Calculated properties

Calculations on MgAl₇P₈ (#42) (pair in the close arrangement) with GGA-PBEsol (remark: doubtful) yield a pair interaction energy E_int (negative values indicate attraction) of 0.050 eV.